Co2C (Pbcn): calculated and measured properties

Density
- expt.: 7.76 g/cm³
- calculated, DFT-r2SCAN: 8.119 g/cm³